DFT results

SrMgAg₂Ga₂ [P3̄m1] by r2SCAN+SOC → cell volume per atom 21.9 Å^3/atom
La₃AuGa₂ [P4/mmm] by vdW-DF2 → formation energy per atom -0.67 eV/atom
NiRu₂ [P3̄m1] by SevenNet-l3i5 (machine-learned potential) → minimum optical phonon frequency ω_min at the Γ point (imaginary modes negative) 83.73 cm^-1
Sr2Sc2O5 [C2/m], at 5 GPa by G0W0+BSE → n(589 nm) with excitonic effects 2.065
SrCaZnS₃ [C2/c] by PBEsol → mean distance between the zinc site and the 6 closest atoms 2.683 Å
SnSeTe [P3̄m1], -3% biaxial strain parallel to (0001) by HSE06 → DOS near EF (about ±0.2 eV) 0.283 states/eV per atom
InGaAl₄P₂Sb₄ [Cm] by GAM → hole eff. mass (directional harmonic avg.) 0.143 mₑ, polycrystalline shear modulus in the Voigt-Reuss-Hill approximation 33.27 GPa, VRH Young's modulus 81.74 GPa, highest phonon frequency at q = 0 for the cell used in the calculation 411.0 cm^-1, formation energy referenced to the Imm2 phases of GaAl₂PSb₂ and InAl₂PSb₂ 1.405 meV per atom, Poisson's ratio from the Hill-averaged bulk and shear moduli 0.228
MnCo₂Ge [Fm3̄m] by optB88-vdW+SOC → net magnetic moment μ 1.25 μB/atom; vs lab value: saturation moment per atom = 1.23 μB (Heusler)